* HfPtSe3Te, nanosheet, ε_biax = -0.8% in plane: DFT (PBE) (remark: doubtful) density of electronic states g(E) within roughly 0.2 eV on either side of the Fermi level 0.173 states/eV per atom
* Ba3Zr2HfO9 (space group P-3m1, trigonal): DFT (PBE) enthalpy of formation -3.35 eV atom⁻¹
* YFe2B2 (space group I4/mmm, tetragonal), biaxially strained by -4.5% in the (100) plane: r2SCAN meta-GGA density of electronic states g(E) within roughly 0.2 eV on either side of the Fermi level 0.540 states/eV per atom, spin polarization ratio near the Fermi energy -49.32 %, highest spin moment of any atom 1.087 μB
* SnMo3Te8 (space group Pmm2, orthorhombic): SCAN calculated energy gap 0.00 eV
* AgAu2N (space group P4/mmm, tetragonal), under biaxial strain of +1% in the (001) plane, other dimensions fixed: HSE06+D3(BJ) calculated energy gap 0.75 eV
* HfNiB4 (space group Pbam, orthorhombic): DFT (PBE) average volume per atom 8.8 Å³ per atom
* HfTiN2 (space group P-6m2): DFT (PBE) average volume per atom 10.8 Å³ per atom
* Pt3ZnO6 (space group Cmmm), +0.5% uniaxial strain along [100]: PET-OMat-S (machine-learned potential) average volume per atom 11.6 Å³ per atom
* BaS3 (space group P-421m, tetragonal): DFT (PBEsol) lowest zone-center optical phonon frequency (negative if imaginary) 76.76 cm⁻¹, mean electronic dielectric constant ε_∞ 6.645, directionally averaged long-wavelength refractive index 2.578
* Ge4As2BrI (space group Cm, monoclinic): DFT (PBEsol) (remark: doubtful) density of electronic states g(E) within roughly 0.2 eV on either side of the Fermi level 0.053 states/eV per atom
* Mg3Bi (space group Pm-3m, cubic): DFT-LDA (remark: doubtful) average Fermi velocity 10.28 10⁵ m/s, shear modulus (VRH average) 16.10 GPa, Hill-averaged Young's modulus 43.43 GPa, elastic stiffness coefficient c44 19.55 GPa, Poisson's ratio (Voigt–Reuss–Hill average) 0.348, v_L (polycrystal) 3.699 km s⁻¹
* Pb3Cd3S2Se4 (space group P4mm, tetragonal): rev-vdW-DF2 average volume per atom 26.2 Å³ per atom
* Ge4SSeTe2 (space group Pm, monoclinic): HSE06@PBE calculated energy gap 0.64 eV
* Ga2AlP3 (space group P3m1, trigonal), using the In2AlP3 cell parameters: DFT (PBE) calculated E_g (direct) 0.711 eV
* ZrTi2N3 (space group P-3m1, trigonal), at a pressure of 7.5 GPa: r2SCAN meta-GGA (remark: without LO-TO splitting) highest phonon wavenumber at q = 0 (without LO–TO splitting) 607 cm⁻¹
* Ga2SbB3N6 (space group P3m1, trigonal): PET-OMat-S (machine-learned potential) lowest zone-center optical phonon frequency (negative if imaginary) 35.43 cm⁻¹
* B3N2As (space group Imm2, orthorhombic): GFN1-xTB (tight binding) calculated energy gap 3.03 eV
* FeCoPd (space group I4mm, tetragonal): DFT (PBE) average volume per atom 13.0 Å³ per atom
* GaAlN2 (space group P3m1), P3m1 order with 17% unlike pairs: DFT (PBEsol) enthalpy of formation -1.07 eV atom⁻¹
* InGa3Se2S2 (space group P3m1): optB88-vdW direction-averaged hole mass m_h (harmonic mean) 0.274 m_0
* GeBiInTe4, nanosheet, ε_biax = +0.5% in plane: GLLB-SC electron band mass 0.28 m_0
* Ba3Ti2SnO9 (space group Pmm2, orthorhombic), uniaxial strain ε = +1.6% along [100]: HSE06 hybrid DFT calculated energy gap 3.30 eV
* RbSbF6 (space group R-3, rhombohedral), biaxially strained by -2.4% in the (10-10) plane: DFT (PBEsol) strain-induced change in total energy 3.189 meV/atom, average in-plane normal stress (+ tensile, − compressive) -0.861 GPa
* ordered Hf0.25Ti0.75Si (space group Pmmm, orthorhombic): WC (remark: doubtful: it includes the strain energy of another functional's geometry) enthalpy of formation -0.57 eV atom⁻¹
* BaSrBi (space group Imm2, orthorhombic), biaxially strained by -1.2% in the (100) plane: AM05 strain-induced change in total energy 2.465 meV/atom, average in-plane normal stress (+ tensile, − compressive) -0.826 GPa
* CsSr2AsI2 (space group P-6m2, hexagonal): PET-OMAD-S (machine-learned potential) enthalpy of formation -1.45 eV atom⁻¹
* CsLaMoO5 (space group P4/nmm), at 6 GPa: DFT (PBE) (remark: doubtful) direction-averaged hole mass m_h (harmonic mean) 2.670 m_0
* diamond cubic Si, at a pressure of 3 GPa: DFT (PBE) bulk modulus B_0 102 GPa [measured: Si (diamond, Fd-3m) at ambient pressure: bulk modulus 99 GPa]
* ordered Hf0.25Zr0.75O2 (space group I4/mmm, tetragonal): DFT (PBE) enthalpy of formation -3.35 eV atom⁻¹
* SnS2, nanosheet: DFT (PBE) ionization potential (IP) 6.31 eV
* TaNbVN3 (space group P3m1, trigonal): DFT (PBEsol) length of lattice vector a 2.901 Å, length of lattice vector c 16.13 Å, density 10.36 g cm⁻³, ⟨d_NN⟩ 2.138 Å, shortest N–neighbor distance in the first coordination shell 2.083 Å, distance from N to its farthest first-shell neighbor 2.189 Å
* InGaAlAs3 (space group Imm2, orthorhombic): PW91 (remark: doubtful: it includes the strain energy of another functional's geometry) enthalpy of formation -0.36 eV atom⁻¹